1. tetragonal CdPbSeS (I-4m2, tetragonal): GGA-PBE (remark: doubtful: it includes the strain energy of another functional's geometry) E_mix (ref. PbCdS2 and PbCdSe2, both P4/mmm) 7.473 meV per atom